DFT results

Compound & Symmetry & Case & Functional & Remark & Result \\
\hline
Sr3CoTaO7 & Aea2, no. 41 & - & r²SCAN+U & - & magnetic moment 0.00 μB per atom \\
LaAgTiO4 & P4/nmm & holes & HSE06 with spin–orbit coupling & - & peak thermoelectric power factor per relaxation time at 300 K 23 ×10¹⁰ W/(m K² s); peak thermoelectric power factor per relaxation time at 600 K 44 ×10¹⁰ W/(m K² s); peak thermoelectric power factor per relaxation time at 900 K 52 ×10¹⁰ W/(m K² s) \\
NbP(001) [I4$_{1}$md]/PaAs(100) [Fm$\bar{3}$m] & - & - & r²SCAN+rVV10 & the work of separation and contact potential missed their lab checks & ideal work of separation 1.98 J m⁻²; work function of NbP minus that of PaAs 1.28 eV \\
tetragonal La$_{2}$IrGa$_{8}$ & P4/mmm & - & DFT (r2SCAN) & - & Ir quadrupolar coupling magnitude 58.1 MHz; highest Ir NQR frequency 29.0 MHz \\
TiBi & P63/mmc & - & DFT (r2SCAN) & - & universal elastic anisotropy index 2.6 \\
Cu$_{2}$ZnSiS$_{4}$(010) [Pmn2$_{1}$]/Bi$_{2}$Se$_{3}$O$_{10}$(110) [C2/c] heterojunction & - & - & r²SCAN+rVV10 with HSE06 band edges & this method missed its lab check & CBO (Cu$_{2}$ZnSiS$_{4}$ − Bi$_{2}$Se$_{3}$O$_{10}$) 1.23 eV \\
orthorhombic YAgSe$_{2}$ & P2$_{1}$2$_{1}$2$_{1}$ & Se$_{\mathrm{i}}$ & r²SCAN with HSE06 band edges & further charges may be stable & (0/2-) level relative to the valence band maximum 1.25 eV; (0/2-) level's depth below the conduction band minimum 0.80 eV \\
monoclinic Sc$_{2}$Hf$_{3}$Fe$_{2}$ & C2/m & - & r²SCAN with spin–orbit coupling & - & m$_{orb}$(Sc) for M ∥ [102] -0.003 Bohr magnetons; m$_{orb}$(Fe) for M ∥ [102] 0.017 Bohr magnetons; m$_{orb}$(Fe) for M ∥ b 0.018 Bohr magnetons \\